{"formula": "MgZnHgTe₃", "sg": "Imm2", "case": "(1 0 0) face, slab thickness = 11.2 Å", "xc": "PBE", "electron affinity [eV]": 3.63}
{"formula": "Pb₃S₂Se", "sg": "Imm2", "case": "(1 0 0) face, slab thickness = 4.3 Å", "xc": "PBE", "electron affinity [eV]": 3.21}
{"formula": "YScInN₃", "sg": "Imm2", "case": "(0 1 0) face, slab thickness = 9.4 Å", "xc": "PBEsol", "electron affinity [eV]": 2.73}
{"formula": "4H-CdI₂", "sg": "P6₃mc", "case": "two-dimensional (2D) nanosheet, 3-layer slab", "xc": "r²SCAN+D4", "electron affinity [eV]": 3.87}
{"formula": "β-Sn₃N₄", "case": "(0001) face, slab thickness = 3.4 Å", "xc": "PBEsol", "electron affinity [eV]": 4.90}
{"formula": "ordered TiNCl₀.₅Br₀.₅", "case": "two-dimensional (2D) nanosheet", "xc": "HSE06", "remark": "doubtful", "electron affinity [eV]": 5.28}
{"formula": "tetragonal HfO₂", "case": "(1 0 0) face, slab thickness = 12.4 Å", "xc": "HSE06@PBE", "electron affinity [eV]": 1.38, "measured": "HfO2 (phase not stated): electron affinity 2.7 eV"}
{"formula": "ordered W₀.₅Mo₀.₅Se₂", "case": "two-dimensional (2D) nanosheet", "xc": "PBE", "electron affinity [eV]": 3.59}
{"formula": "Sn₃S₃TeSe₂", "case": "two-dimensional (2D) nanosheet", "xc": "HSE03", "remark": "doubtful", "electron affinity [eV]": 5.48}
{"formula": "Sb₂Se₃", "sg": "Pnma", "case": "two-dimensional (2D) nanosheet, 2-layer slab", "xc": "PBE0@PBE", "electron affinity [eV]": 3.77, "measured": "Sb2Se3 (Pnma): electron affinity 4.15 eV"}
{"formula": "In₃PAsSb", "sg": "Imm2", "case": "(0 1 0) face, slab thickness = 6.6 Å", "xc": "PBE", "electron affinity [eV]": 4.41}
{"formula": "InN", "case": "(101̄0) face, slab thickness = 15.3 Å", "xc": "LDA", "electron affinity [eV]": 5.10, "measured": "InN (P63mc): electron affinity 5.7 eV"}
{"formula": "GeSSe", "sg": "P3m1", "case": "sheet, 3 layers", "xc": "HSE06", "remark": "doubtful", "electron affinity [eV]": 6.04}
{"formula": "SrIn₂SbP", "sg": "P6₃mc", "case": "(112̄0) face, slab thickness = 8.8 Å", "xc": "PBEsol", "electron affinity [eV]": 3.45}
{"formula": "WSSe", "sg": "R3m", "case": "two-dimensional (2D) nanosheet, 4-layer slab", "xc": "WC", "remark": "doubtful", "electron affinity [eV]": 3.40}
{"formula": "ordered Cd₀.₆Hg₀.₄Se", "sg": "I4̄m2", "case": "(1 0 0) face, slab thickness = 6.5 Å", "xc": "LDA", "electron affinity [eV]": 4.49}
{"formula": "Al2AsSb", "sg": "P3m1", "case": "(11-20) surface, 6.3 Å film", "xc": "r2SCAN", "electron affinity [eV]": 4.46}
{"formula": "4H-SnS₂", "case": "two-dimensional (2D) nanosheet, 2-layer slab", "xc": "PBE+D3(BJ)", "electron affinity [eV]": 5.25, "measured": "SnS2 (P-3m1): electron affinity 4.2 eV"}
{"formula": "CSi₃", "sg": "R3m", "case": "(112̄0) face, slab thickness = 3.4 Å", "xc": "PBE+D3", "electron affinity [eV]": 4.23}
{"formula": "ordered Hf₀.₅Zr₀.₅NCl", "sg": "R3m", "case": "two-dimensional (2D) nanosheet, 2-layer slab", "xc": "r²SCAN+rVV10", "electron affinity [eV]": 4.56}
{"formula": "HfSe2", "case": "sheet", "xc": "PBEsol", "electron affinity [eV]": 5.03}
{"formula": "Hf2PtNiGe2", "sg": "R3m", "case": "(11-20) surface, 4.2 Å film", "xc": "PBE", "electron affinity [eV]": 3.80}
{"formula": "Ga₂CO", "sg": "P3m1", "case": "(112̄0) face, slab thickness = 6.7 Å", "xc": "r2SCAN", "electron affinity [eV]": 5.15}
{"formula": "ordered Sn₀.₂Ge₀.₈S₀.₂Te₀.₈", "sg": "Cm", "case": "(0 1 0) face, slab thickness = 4.2 Å", "xc": "WC", "electron affinity [eV]": 3.91}
{"formula": "ordered Sn₀.₅Si₀.₅O₂", "sg": "Cmmm", "case": "(0 1 0) face, slab thickness = 9.7 Å", "xc": "PBE", "electron affinity [eV]": 5.55}
{"formula": "CdZn3O4", "sg": "P3m1", "case": "(11-20) surface, 8.2 Å film", "xc": "r2SCAN", "electron affinity [eV]": 4.70}
{"formula": "ordered CdS₀.₅Se₀.₅", "sg": "R3m", "case": "(112̄0) face, slab thickness = 4.2 Å", "xc": "PBE", "electron affinity [eV]": 3.58}
{"formula": "ordered In₀.₇₅Ga₀.₂₅N", "sg": "Cm", "case": "(0 1 0) face, slab thickness = 8.6 Å", "xc": "WC", "electron affinity [eV]": 4.87}
{"formula": "rock-salt MgS", "sg": "Fm3̄m", "case": "(0 0 1) face, slab thickness = 15.5 Å", "xc": "r2SCAN", "electron affinity [eV]": 2.26}
{"formula": "PtZrSnSe₆", "case": "two-dimensional (2D) nanosheet", "xc": "r2SCAN", "electron affinity [eV]": 5.02}
{"formula": "AlBN₂", "sg": "Cm", "case": "(0 1 0) face, slab thickness = 6.8 Å", "xc": "PBEsol", "electron affinity [eV]": 2.75}
{"formula": "orthorhombic LiInSe₂", "case": "(0 1 0) face, slab thickness = 8.6 Å", "xc": "r²SCAN+rVV10", "electron affinity [eV]": 4.10}